Q: What does r2SCAN + T-matrix and Boltzmann transport give for substitutional vanadium on the Si site in β-Si3N4 (charge +1, no free-carrier scattering, 1e20 defects/cm³, averaged over directions) (remark: this method missed its lab check on dopants that give free carriers; the defect's scattering is probably a little low; this method makes the pure crystal's conductivity far too high)?
A: The extra thermal resistivity at T = 300 K is 3.3 m K/kW.